{"compound": "rhombohedral MoSeTe", "space_group": "R3m", "method": "r2SCAN", "harmonic mean of the directional hole effective masses [m₀]": 0.985}
{"compound": "LaTi2SbO6", "space_group": "Cm", "method": "r2SCAN", "remark": "doubtful: it includes the strain energy of another functional's geometry", "formation energy per atom [eV per atom]": -2.85}
{"compound": "Na2Sb2TeSe3", "space_group": "Pm", "system": "-3% biaxial strain in the (001) plane", "method": "PBEsol", "lowest optical-branch frequency at the BZ center (negative for an imaginary mode) [cm^-1]": 40.23}
{"compound": "Fe2PtPdNi4", "space_group": "Amm2", "system": "-1% uniaxial strain along [001]", "method": "EAM (force field)", "strain energy [meV/atom]": 0.287, "uniaxial tensile stress (negative in compression) [GPa]": -0.758}
{"compound": "Zn3CS", "space_group": "Pmmm", "method": "MACE-MPA-0 (machine-learned potential)", "remark": "doubtful: it relaxed to a cell whose proportions differ from the given one's by over 8%", "bulk modulus B0 [GPa]": 54}
{"compound": "MgCd3Sn4O8", "space_group": "P3m1", "method": "HSE06@PBE", "computed lowest direct band-gap energy E_dir [eV]": 1.516}
{"compound": "δ-MoN", "space_group": "P6_3mc", "system": "ε_biax = +1% in the (0001) plane, all other strains zero", "method": "PBE", "N(E) within ~0.4 eV of EF [states/eV per atom]": 0.409, "strain energy [meV/atom]": 4.248, "mean in-plane stress (negative in compression) [GPa]": 6.694}
{"compound": "sinoite (Si2N2O)", "system": "under an applied pressure of 15 GPa", "method": "HSE06@PBE", "computed lowest direct band-gap energy E_dir [eV]": 7.538}